Zn$_{4}$SSe$_{2}$Te (I-42m, No. 121) was studied in r2SCAN+rVV10+SOC, where its atomic volume equals 22.9 A^3/atom. Within r2SCAN+D3(BJ), Sc2SSe2 (C2/m) (remark: doubtful) is found to have a conduction-band effective mass of 0.42 mₑ. YRh$_{2}$Ga$_{3}$ (P6/mmm, No. 191) was studied in AM05, where its E$_{f}$ equals -0.76 eV per atom. Ga2AlN2P (P3m1) (-2% biaxial strain in the (11-20) plane) was studied in hybrid DFT (HSE06), where its electronic density of states near the Fermi level (within about 0.2 eV) equals 0.029 states/eV per atom. Ni$_{2}$Te (P6$_{3}$/mmc, No. 194) was studied in hybrid DFT (HSE06), where its theoretical band-gap energy equals 0.00 eV. Sc$_{3}$C$_{2}$ (P-3m1, No. 164) was studied in hybrid DFT (HSE06) (remark: without LO-TO splitting), where its ω$_{max}$(Γ) equals 630 cm^-1. Within DFT (PBEsol), CoSb2-type iridium pernitride (remark: without LO-TO splitting) is found to have an ω$_{max}$(Γ) of 882 cm^-1. Within DFT (r2SCAN), BaMgAu (P4/nmm, No. 129) (remark: doubtful) is found to have a phonon-limited electrical resistivity ρ$_{c}$ at room temperature of 57.44 micro-ohm cm. CaCo$_{2}$SiGa (I4mm, No. 107) was studied in HISS (remark: without LO-TO splitting), where its ω$_{max}$(Γ) equals 439 cm^-1. BaPdO$_{3}$ (Pm-3m, No. 221) was studied in OFR2, where its atomic volume equals 13.2 A^3/atom. Within DFT (PBEsol), Ag$_{2}$ScAlO$_{4}$ (P-3m1, No. 164) (1 + 1 superlattice) is found to have a one-third of the trace of the high-frequency dielectric tensor of 6.058, an orientation-averaged phonon thermal conductivity at room temperature of 18.60 W/mK, a κ$_{ph}$(300 K) perpendicular to the c axis of 16.91 W/mK, an average κ$_{L}$ at room temperature (isotopically pure) of 18.72 W/mK and an isotropically averaged refractive index n(λ → ∞) of 2.461. Within DFT (r2SCAN), Ba$_{4}$Pd$_{4}$Te$_{3}$Se (Imm2, No. 44) (+3% biaxial strain in the (010) plane) is found to have an atomic volume of 29.5 A^3/atom. Within optB88-vdW, CsIrTe$_{2}$ (P6$_{3}$/mmc, No. 194) is found to have a conduction-band effective mass of 0.23 mₑ. Within DFT (r2SCAN), Sc3InGa2N6 (Pmmm) is found to have an E$_{f}$ of -1.09 eV per atom. barium zincate (Cmcm, No. 63) was studied in DFT (r2SCAN), where its a-axis lattice constant equals 3.478 Å, its cell length b equals 11.98 Å, its unit-cell parameter c equals 5.945 Å, its theoretical density equals 6.291 g cm⁻³ and its avg. NN distance r$_{NN}$ equals 2.172 Å. ScCu$_{4}$Ga (F-43m, No. 216) was studied in DFT (PBEsol), where its G$_{H}$ equals 63.09 GPa, its VRH Young's modulus equals 163.8 GPa, its second-order elastic constant C$_{11}$ equals 197.3 GPa, its second-order elastic constant C$_{12}$ equals 104.1 GPa, its second-order elastic constant C$_{44}$ equals 77.25 GPa and its polycrystalline Poisson's ratio ν (Hill average) equals 0.298.